Computed values

InAl3O6 (Cm) / SevenNet-l3i5+D3(BJ) (machine-learned potential) (remark: without LO-TO splitting) / highest Γ-point phonon frequency 797 1/cm